Simulation summary

formula, space group, theory, remark, result
Ta4Mn5Al, P4/mmm, r2SCAN, -, volume-specific absorption cross-section σ_abs/V of a small sphere in H₂O (400–700 nm) 9.2 μm²/μm³; volume-specific absorption cross-section σ_abs/V of a small sphere in H₂O (700–1350 nm) 3.5 μm²/μm³
Pd5LaGe2, Immm, r2SCAN, -, volume-specific absorption cross-section σ_abs/V of a small sphere in H₂O (400–700 nm) 19 μm²/μm³; volume-specific absorption cross-section σ_abs/V of a small sphere in H₂O (700–1350 nm) 5.1 μm²/μm³
MgRh2Ga2, P4/mbm, r2SCAN, -, single-crystal elastic constant C11 225 GPa; single-crystal elastic constant C12 144 GPa; single-crystal elastic constant C13 97.4 GPa; single-crystal elastic constant C33 270 GPa; single-crystal elastic constant C44 65.8 GPa; single-crystal elastic constant C66 41.9 GPa
CsBaMn2I8, P-3, r²SCAN+U+rVV10, -, mean Bader effective charge QB of Cs 0.87 e; mean Bader effective charge QB of Ba 1.52 e; mean Bader effective charge QB of Mn 1.16 e; mean Bader effective charge QB of I -0.59 e
TiUNa2O6, R3, r²SCAN shifted to the HSE06 gap + spin-orbit coupling, -, ordinary refractive index at 589 nm 2.12; refractive index n in the crystallographic c direction at λ = 589 nm 1.89
Ru2La6Ge, C2/c, r2SCAN, -, principal EFG component Vzz at the Ru site 13.0 ×10²¹ V/m²; Ru-site field-gradient asymmetry parameter 0.08; Ru quadrupolar coupling constant CQ (absolute value) 145 MHz; highest NQR transition frequency for Ru 43.4 MHz; principal EFG component Vzz at the Ge site -7.78 ×10²¹ V/m²; Ge-site field-gradient asymmetry parameter 0.55
Er3SmS6, P21/m, HSE06, 4f levels left out, computed Eg 1.83 eV
ErTb3K4S8, R-3m, r²SCAN+rVV10, -, E_f -2.20 eV atom⁻¹